## interstitial H near the interface of HfO2 on In-terminated InP(001), 1.5 Å into the InP from interface 2, the lower cation-terminated (001) face of InP against HfO2, bonded to 1 P at charge +1, bonded to 1 P at charge -1
HSE06 results
remark: one site in one model; one charge is only metastable; this method missed its lab check
energy of the +1/-1 transition level relative to the valence-band edge of InP: 1.70 eV
distance below the InP CBM of the Fermi level at which charge states +1 and -1 have equal formation energy: -0.38 eV
(+1/-1) charge transition level above the VBM of amorphous HfO2: 3.24 eV
(+1/-1) charge transition level below the CBM of amorphous HfO2: 2.32 eV

## Al(CH3CH(CH2)CH3)2I adsorbed on Al-terminated θ-CuAl2(001)
r2SCAN+rVV10//rev-vdW-DF2 results
remark: the same calculation in rev-vdW-DF2 missed its lab check
adsorption energy E_ads (negative = bound): -1.72 eV
formation energy ΔE_f with respect to solid aluminum and gaseous CH4, HI and H2: 2.98 eV

## [CdF(H2O)5]⁺(aq), octahedral, singlet
B3LYP-D4/C-PCM with no outer waters results
largest harmonic wavenumber: 3831 cm⁻¹

## amorphous Si28B6P4O75 (BPSG, 3 B : 2 P : 14 Si), reaction Si-O + H2O → Si-OH + H-O of one molecule with one Si-O bond, at one 1.65 Å bond picked for a low product, with the attacked Si bonded to 4 O, and the leaving O to 1 P and 1 Si at an angle of 137° to the bond
r2SCAN+rVV10 results
remark: this method missed its lab check on reaction energies; the glass is a bond-switching model
ΔE_rxn (vs. free molecule + empty glass, negative = favourable): -0.70 eV

## diamond cubic Si (space group Fd-3m), iron at an interstitial site paired with a substitutional aluminum impurity, charge 0, spin 3/2, about Cs symmetry, nucleus: Fe with 9 Si at 2.45 to 2.80 Å and 1 Al at 2.46 Å, part of the defect and with the most spin
DD-PBE0 on HSE06 geometries results
Voronoi spin population of the atom: 2.544 electrons

## orthorhombic Si2ON2 (space group Cmc2_1), titanium-for-silicon substitution
DD-RSH-CAM results
remark: this method missed its lab check on levels
PL band width W(300 K) for hole capture by the -1 state: 0.81 eV

## B-Nb2O5 (space group C2/c), hydrogen-for-oxygen substitution, on the 8f site with 2 Nb neighbours at a mean 1.94 Å
DD-RSH-CAM results
remark: this method missed its lab check on levels
PL band width W(300 K) for hole capture by the 0 state: 0.75 eV

## wz-GaN with a cation-site Er concentration of 33.3%, stress-free, one quasi-random Ga32Er16N48 cell, single domain
r²SCAN results
remark: not checked against measurements
elastic stiffness C11: 243 GPa
elastic stiffness C12: 126 GPa
elastic stiffness C13: 116 GPa
elastic stiffness C33: 220 GPa
elastic stiffness C44: 66 GPa

## the Σ9 (111)/(-1-15)[1-10] asymmetric tilt grain boundary in rock-salt HfN
GGA-PBEsol results
remark: not checked against measurements; a lower structure may exist
grain boundary energy: 2.143 J/m²

## conversion of surface-bound cyclo[CCCH2CH2CCHCH2CH] to cyclo[CCCH2CHCCHCH2CH] by O adatoms, with OH* as co-product, on Ir(111)
harmonic transition-state theory on rev-vdW-DF2 results
remark: this method missed its lab check on barriers; the barrier may be too low, as DFT didn't follow the whole path
log10 of the forward reaction rate per site in s⁻¹ at unit coverages and 200 °C: -1.3
log10 of the forward reaction rate per site in s⁻¹ at unit coverages and 300 °C: 1.2
log10 of the forward reaction rate per site in s⁻¹ at unit coverages and 400 °C: 3.0
lg(k_rev/s⁻¹) at 300 °C, site-normalised, unit coverages: 3.7

## reaction PO* → O* + P* on Si-terminated C54-TiSi2(111)
optB88-vdW//rev-vdW-DF2 results
remark: the same calculation in rev-vdW-DF2 missed its lab check
energy barrier for the surface reaction from the adsorbed initial state: 0.17 eV

## β-Ga2O3 (C2/m) with La on 4.17% of the Ga sites (1.6×10²¹ cm⁻³), periodic array of neutral dopants, site beside 6 O, at the undoped r2SCAN lattice, site symmetry m, no spin-orbit coupling
LAK on r2SCAN geometries results
remark: not checked against measurements
calculated ⟨E⟩ − E_v of the impurity band in the bandgap: 0.12 eV
calculated energy of the in-gap impurity band bottom with respect to the valence band edge: 0.06 eV
calculated high-energy edge of the impurity band in the forbidden gap, measured from the top of the valence band: 0.17 eV
fractional occupancy f of the in-gap impurity band: 100 %
proportion of the impurity-induced gap states residing on lanthanum: 7 %
combined contribution of the sites adjacent to the La dopant to the in-gap defect band: 53 %

## bare β-Ga2O3(010), O atom (in C2H3O2; bonded to C, and to Ga of the surface; one of 2 alike) of reacted acetic acid (split into C2H3O2 (on Ga) and H (on O)), coverage 0.73 per nm²
HSE06 ΔSCF on r2SCAN+rVV10 geometries results
remark: not checked against measurements; the surface is metastable, as it has a lower form; other products may be lower
E_B(O 1s) − E_B(O 1s, O bonded to C in AcOH gas): 0.35 eV

## perovskite phase of KNbO3, (001) film at -3% biaxial strain, space group P4mm, pseudocubic axes a ≤ b, single domain at 0 K and fixed strain
LDA results
remark: the same calculation in r2SCAN+rVV10 missed its lab check; the cell is polar, so this may be a frozen ferroelectric's response
average total (electronic + ionic) dielectric constant: 57.0
out-of-plane static κ: 14.2
static relative permittivity along the a axis: 78.4
ε_b(0): 78.4
static dielectric constant along c: 14.2

## uncovered (111) face of copper, C atom (bonded to H and 2 C; one of 4 alike) of intact adsorbed benzotriazole, coverage 1.14 per nm²
r2SCAN on r2SCAN+rVV10 geometries results
atoms-in-molecules (AIM) charge on C in the ground state: 0.07 e
Bader charge of C with the core hole (hole charge included): -1.27 e
adsorbate's uptake of Bader electrons in response to core ionisation (overstates the charge transfer): 0.93
full span of initial-state C 1s XPS shifts within the set of like atoms (highest − lowest): 0.28 eV

## O vacancy with 2 added F atoms near the amorphous HfO2/amorphous In3GaZn2O8 interface, 0.5 Å into the amorphous In3GaZn2O8 from interface 1
HISS results
remark: one site in one model; a lower structure may be missing; not checked against measurements
energy required to remove 2 F as free atoms, with E_F at the VBM of amorphous In3GaZn2O8: 5.28 eV
−ΔE for the capture of 2 free F atoms, E_F at midgap of a-In3GaZn2O8: 8.47 eV

## low-density amorphous structure of InGaZnO4 at 5.24 grams per cubic centimetre, Ga atom (bonded to 4 O at 1.85 to 1.94 Å), defect-free, quenched sample 2
HSE06 on r2SCAN geometries results
remark: such values missed their lab check; a learned potential made the glass
nuclear quadrupole coupling constant C_Q of ⁷¹Ga: 18.1 MHz

## the gas-phase reaction SiBr3N(CH3)2 → CH3NCH2 + SiHBr3
ωB97M(2)//PBE0-D3(BJ) results
remark: the same calculation in ωB97M-V missed its lab check on main-group barriers
Eyring activation enthalpy at 298 K (single step): 313.6 kJ/mol

## α-cristobalite SiO2(101) with 4.9 Si-CH3 per nm², etch step (*O)3Si(CH3) + H2O(g) → (*O)2Si(CH3)(OH) + *OH (H2O breaking the Si-O back bond), 1.63 nm² cell
rev-vdW-DF2//r2SCAN+rVV10 results
remark: r2SCAN+rVV10 missed its lab check on barriers; a lower path may exist
ΔE‡ relative to the adsorbed reactants: 1.72 eV
TS energy relative to isolated reactants: 1.39 eV
reverse barrier: 0.29 eV
overall activation energy (maximum energy increase from any state to any subsequent state): 1.72 eV

## Al2O3 on the In-terminated InAs(001) surface, O atom (bonded to 2 Al at 1.72 to 1.74 Å with an angle of 126°; 5.6 Å into the amorphous Al2O3 from the interface) in a stack
r2SCAN ΔSCF on HSE06 geometries results
remark: atoms' shifts narrowly missed their lab check; one small model of the interface
O 1s BE shift (reference: mean peak position inside the amorphous Al2O3 film): -1.02 eV

## gaseous RuEt(CO)⁺, singlet, rearranged, cation of: carbonyl(ethyl)ruthenium
ωB97X-D3(BJ) results
remark: a ground state's spin is unsure
smallest Ru–C separation: 1.824 Å

## wurtzite InN (space group P63mc), Na on In's site
r²SCAN results
remark: this charge state isn't settled
minimum Na–N interatomic distance in charge state 0: 2.31 Å
sodium displacement from the lattice site in the 0 charge state: 0.02 Å
minimum Na–N interatomic distance in charge state -1: 2.29 Å
sodium displacement from the lattice site in the -1 charge state: 0.02 Å

## W(110) with 8.0×10¹⁴ O/cm² on its terrace, etch step *WO2 + *O → WO3(g) (the W is an adatom, and takes O from the terrace), 1.13 nm² cell
transition-state theory on RPBE//r2SCAN+rVV10 results
remark: not checked against measurements; a higher saddle may lie on the way; the products lie above the transition state
base-10 logarithm of the rate constant over the barrier, in s⁻¹, at 25 °C: 0.2
base-10 logarithm of the rate constant over the barrier, in s⁻¹, at 250 °C: 5.8
base-10 logarithm of the rate constant over the barrier, in s⁻¹, at 600 °C: 8.8

## cubic intermetallic CoAl (space group Pm-3m), freestanding nanowire (growth direction [111], diameter 1.06 nm), 38 atoms per repeat, as Al19Co19, 300 K, current along the wire
RPBE on rescaled PBEsol geometries results
remark: not checked against measurements
G_ball (ΔE_F = -0.2 eV): 8.36 G₀
G_ball (ΔE_F = -0.1 eV): 6.52 G₀
G_ball (ΔE_F = +0.1 eV): 5.48 G₀
G_ball (ΔE_F = +0.2 eV): 6.73 G₀